First-principles data

Q: What does scalar-relativistic Hartree-Fock give for a neutral P atom interacting with a neutral Tl atom in vacuum (lowest electronic state found, head-on collision, vs. center-of-mass energy) (remark: not checked against measurements)?
A: The distance of closest approach (at 300 eV) is 0.843 Å, the distance of closest approach (at 1000 eV) is 0.600 Å and the distance of closest approach (at 3000 eV) is 0.418 Å.

Task: estimate the B2GP-PLYP-D3(BJ)//ωB97X-D3(BJ) result for the gas-phase dissociative electron attachment e⁻ + SiF4(thf) → SiF4⁻ + THF (thf: tetrahydrofuran) (remark: not checked against measurements).
Answer: thermochemical threshold energy at 0 K 0.65 eV